Simulation summary

Formula & Space group & System & Method & Remark & Result \\
\hline
sodium gallate & #122 & - & r²SCAN+D3(BJ) & without LO-TO splitting & maximum zone-center phonon frequency (no LO-TO splitting) 742 cm-1 \\
PrAgO & #129 & - & DFT-PBEsol & - & DOS near EF (about ±0.2 eV) 2.438 states/eV per atom; spin polarization around the Fermi energy 89.71 %; largest atomic spin magnetic moment 1.809 μB \\
Li2GeO3 & P212121 & - & DFT-HSE06 & - & max. Γ phonon freq. (computed cell) 874.0 cm-1 \\
TaRe2MoP4 & #156 & - & optB86b-vdW & - & DOS near EF (about ±0.2 eV) 0.548 states/eV per atom \\
MnHgCl2 & C2/m & +2.4% biaxial strain in the (010) plane & PBEsol+DMFT & - & maximum long-time d-shell magnetic moment in the paramagnetic phase 4.858 μB; maximum instantaneous local moment of a d shell 4.872 μB \\
Mg3Lu & #225 & - & DFT-PBEsol & - & V/N 23.2 Å³ per atom \\
Tl3VSe4 & #217 & +3% equibiaxial strain in (111) & DFT-HSE06 & - & calculated direct gap Eg,dir 2.291 eV \\
Mn2OsSi & #47 & - & OFR2 & doubtful & DOS near EF (about ±0.2 eV) 0.442 states/eV per atom; mean carrier speed at the Fermi energy 2.882 10⁵ m/s; spin polarization around the Fermi energy 92.86 %; largest atomic spin magnetic moment 2.852 μB \\